DFT results

hydroxyl-covered monoclinic ZrO2(-111) with a bridging OH density of 4.5 × 10¹⁴ cm⁻², surface Zr atom (bonded to 6 O, and to N of the adsorbate; 1.3 Å below the adsorbate-free surface's top heavy atom) beside intact adsorbed benzotriazole, coverage 0.75 per nm²; r²SCAN+rVV10 (remark: at best metastable, as a reacted form is lower; a bond of the surface opens); shortest bond length Zr-O: 2.04 Å; longest bond length Zr-O: 2.22 Å; bond length Zr-N (to the adsorbate): 2.40 Å